HSE06 gives Cl on O's site in amorphous In-Ga-Zn oxide (In:Ga:Zn = 1:3:6) (at an O site originally bonded to Ga at 1.82 Å, Ga at 1.83 Å, Zn at 1.98 Å, Fermi level at the conduction band minimum, against ½Cl2 and ½O2) (remark: a learned potential made the glass; not checked against measurements; one site in one model; the ion has left its site, so it's more like an interstitial near a neutral vacancy) an E$_{f}$ (q = -1) of 2.91 eV.
r²SCAN + Boltzmann transport with a constant mean free path predicts that SrGa2 (space group P6/mmm) (r2SCAN structure) (remark: not checked against measurements) has a Δρ$_{⊥}$/ρ$_{0}$ (orbital, averaged over three axes, Bλ = 100 T·nm) of 0.44 %, a Δρ$_{⊥}$/ρ$_{0}$ (orbital, averaged over three axes, Bλ = 1000 T·nm) of 18 %, a longitudinal orbital magnetoresistance Δρ/ρ at Bℓ = 100 T nm, averaged over three axes of 0.094 % and a longitudinal orbital magnetoresistance Δρ/ρ at Bℓ = 1000 T nm, averaged over three axes of 4.3 %.
harmonic transition-state theory on r²SCAN+rVV10//rev-vdW-DF2 predicts that the reaction MoO2(C2H5)F* → MoO2F* + C2H5* on Mo(110) (remark: the same calculation in rev-vdW-DF2 missed its lab check on barriers) has a base-10 logarithm of the forward reaction rate constant in s⁻¹ at 200 °C of 8.9, a base-10 logarithm of the forward reaction rate constant in s⁻¹ at 300 °C of 9.5, a base-10 logarithm of the forward reaction rate constant in s⁻¹ at 400 °C of 10.0 and a 300 °C reverse rate constant per site at unit coverages, log10(k/s⁻¹) of 4.3.
LAK on r²SCAN geometries gives an In atom (bonded to 5 O; 3.06 Å from the defect) at an O vacancy (charge 0; the missing O was bonded to 1 In, 1 Ga and 1 Zn; nearest metals Zn at 1.7 Å, In at 1.7 Å, Ga at 2.8 Å, In at 3.1 Å and Ga at 3.3 Å) in amorphous InGaZnO4 of low density (5.24 g/cm³) (remark: such values missed their lab check, which had only other elements; a learned potential made the glass) a ¹¹⁵In NMR quadrupolar coupling parameter C_Q of 215 MHz.
ωB97M-V//ωB97X-D3(BJ) predicts that the gas-phase dissociation AlH2(NMe2)⁻ → AlH2 + NMe2⁻ (remark: not checked against measurements; the ion is at best metastable) has a dissociation energy at 0 K of 3.51 eV.
transition-state theory on ωB97M-V//r²SCAN+rVV10 gives the reaction Ru(EtCp)* + H2 → RuH* + EtCpH on amorphous SiO2 with 4.1 OH per nm², carrying the product of O-H* + Ru(EtCp)(dmpd) → O-Ru(EtCp)* + Hdmpd (supercell area 1.45 nm², p$_{gas}$ = 10 Pa) (remark: not checked against measurements; a structure isn't fully relaxed; one patch of a glass that a learned potential made; the precursor's own reaction is doubtful; the reference surface isn't in its lowest form; the reference surface relaxed to a lower form; the slab has a lower form; with estimated vibrations) a k$_{B}$ T² d ln k$_{des}$/dT for the gaseous product at 250 °C of 3.22 eV and a common logarithm of k$_{des}$ in s⁻¹ for the volatile product at 250 °C of -11.7.
optB88-vdW//rev-vdW-DF2 gives the reaction Ru(C6H6)(chd)* + O* → Ru(cyclo[CH2CHCHCHCHCH])(C6H6)* + OH* on Ru(10-15) (chd: 1,3-cyclohexadiene) (remark: this method puts whole depositions too far uphill) a ΔE$_{r}$ (each adsorbed species calculated separately) of -1.76 eV.
r²SCAN on r²SCAN+rVV10 geometries predicts that one N2 molecule in amorphous HfO2 (at one cell's bottleneck, centred 1.68 Å from the nearest atom of the undisturbed glass, closest contact N to O 1.74 Å) (remark: not checked against measurements; a learned potential made the glass; for the intact gas, which may also react with the glass; the gas reacts beyond the saddle; the gas is partly an ion, which semilocal DFT favours; a lower path may be missing) has an activation energy for permeation, from the gas phase to the top of the easiest path through the glass of 5.22 eV and an overall diffusion barrier along the optimal minimum-energy path (MEP) through the glass, referenced to the lowest-energy site of 4.34 eV.
PBEsol on HSE06 geometries gives a complex of a cobalt interstitial and substitutional carbon in diamond cubic elemental silicon (space group Fd$\bar{3}$m, #227) (charge 0, spin 1/2, about C2v symmetry, nucleus: Si with 1 C at 1.99 Å, 1 Co at 2.37 Å and 3 Si at 2.44 to 2.46 Å, 2.37 Å from the atom with the most spin, mean of 2 alike) (remark: the isotropic part lacks core polarization) an isotropic HFCC of ²⁹Si of 1.61 MHz and an A$_{dip}$(²⁹Si) (A∥ = A$_{iso}$ + 2A_dip) of -5.81 MHz.
scalar-relativistic CCSD(T) predicts that an isolated pair of neutral Zn and Zr atoms (lowest electronic state found, head-on collision, by centre-of-mass energy) (remark: not checked against measurements; less sure, as one determinant describes the pair poorly) has a r$_{min}$ at 3 eV of 1.972 angstrom and a r$_{min}$ at 10 eV of 1.648 angstrom.
CCSD(T)//ωB97X-D3(BJ) predicts that the gas-phase electron-impact dissociative ionization Y(SiH$_{3}$)Cl$_{2}$ + e⁻ → Cl⁺ + Y(SiH$_{3}$)Cl + 2e⁻ (remark: not checked against measurements) has a 0 K thermochemical threshold energy of 18.31 eV.
PBEsol ΔSCF on r²SCAN+rVV10 geometries gives an S atom (bonded to H and C, and to Al of the surface) of intact adsorbed EtSH on pristine (0001) facet of α-phase Al$_{2}$O$_{3}$ (adsorbed at an areal density of 0.73/nm²) (remark: not checked against measurements) a S 2p3/2 BE shift from S bonded to H and C in ethyl mercaptan vapor of 0.66 eV.